Simulation summary

When InMe3 adsorbed on bare zinc-blende ZnS(110) (coverage 0.82 per nm², intact) is calculated with r2SCAN+rVV10, the adsorbate net charge from Bader analysis is 0.01 e and the vacuum level shift upon adsorption is -0.29 eV.

When Si2Cl6 adsorbed on the F-precovered Si-terminated C54-TiSi2(111) surface (13.2 F/nm²) (1.36 nm² cell) is calculated with rev-vdW-DF2 (remark: the surface itself rearranges; the layer rearranges into a lower form than its reference; the layer has a lower arrangement that the search missed; the search may have missed a lower arrangement of the layer; may include a further rebuilding of the surface; the layer is metastable), the q_ads (Bader) is 0.04 e, the change in surface work function after adsorption is 0.05 eV and the maximum harmonic vibrational wavenumber of the adsorbate is 585 cm⁻¹.

We ran rev-vdW-DF2 on SiH2Cl adsorbed on (100)-oriented CoSi with Co/Si termination after predeposition of 13.7 Si atoms/nm² (1.17 nm² cell) and found that its q_ads (Bader) is -0.04 e, its change in surface work function after adsorption is 0.20 eV and its maximum harmonic vibrational wavenumber of the adsorbate is 2161 cm⁻¹.

When Ni(CH2CHCH2)(CH2CHCH) on Al-terminated NiAl(100) is calculated with rev-vdW-DF2, the q_ads (Bader) is -3.91 e, the ΔΦ (after minus before adsorption) at one adsorbate per 1.0 nm² is -0.18 eV and the maximum harmonic vibrational wavenumber of the adsorbate is 3024 cm⁻¹.